DFT results

formula, method, remark, result
reaction MoCp2Cl2* → MoCpCl2* + (Cp)* on Mo(110), optB88-vdW//rev-vdW-DF2, "the same calculation in rev-vdW-DF2 missed its lab check; the path may rise further; it probably has a faster way to split; only an estimate, as no saddle converged; further bonds break past the saddle", activation barrier from the adsorbed reactant 0.08 eV; energy of the transition state relative to the gas-phase reactant -3.01 eV
the reaction CH3C(CH)OH* → CH3C(C)OH* + H* on Ru(0001), rev-vdW-DF2, this method missed its lab check, activation barrier from the adsorbed reactant 0.23 eV
NH2_ads → NH_ads + H_ads on silicon-terminated tetragonal MoSi2(112), RPBE//rev-vdW-DF2, -, activation barrier from the adsorbed reactant 1.92 eV
dissociation of adsorbed SiF into adsorbed F and Si on Rh(111), optB88-vdW//rev-vdW-DF2, the same calculation in rev-vdW-DF2 missed its lab check, activation barrier from the adsorbed reactant 1.90 eV
elementary step CH3CNHCH* + * → CH3CNCH* + H* on Ir(111), rev-vdW-DF2, this method missed its lab check, activation barrier from the adsorbed reactant 1.91 eV
the reaction CHOH* → COH* + H* on Al-terminated Al3Ta(110), RPBE//rev-vdW-DF2, -, activation barrier from the adsorbed reactant 0.96 eV
the reaction BH* → B* + H* on Co(0001), rev-vdW-DF2, this method missed its lab check, activation barrier from the adsorbed reactant 0.66 eV
"Cl loss from SiHCl2* to give SiHCl* and Cl* on Si-terminated C49-TiSi2(021) (a axis shortest, b axis longest)", RPBE//rev-vdW-DF2, -, activation barrier from the adsorbed reactant 0.77 eV
CH3N(CH3)CH2C(CH3)O(ads) → CH3N(CH3)CH2C(CH2)O(ads) + H(ads) on Ni-terminated δ-Ni2Si(100) (axes b < a < c), r²SCAN+rVV10//rev-vdW-DF2, the same calculation in rev-vdW-DF2 missed its lab check, activation barrier from the adsorbed reactant 0.36 eV; energy of the transition state relative to the gas-phase reactant -1.99 eV